Calculated properties

SCAN+rVV10 predicts that F substituting for O in infinite-layer SrCuO2 in P4/mmm (1 in 16) has a density of states within about 0.4 eV of the Fermi level of 0.165 states/eV per atom. LDA predicts that a (010) slab of NiV₂S₄ in C2/m (4.8 Å film) (remark: doubtful: it includes the strain energy of another functional's geometry) has a surface energy of 0.98 J/m². GGA-PBEsol predicts that a (110) slab of Ir₃Ga₂Al in P4/mmm (8.5 Å film) has a surface energy of 1.65 J/m². HSE06 gives Co₈P₈Te₅Se₃ in P1 a volume of 15.9 Å³ per atom.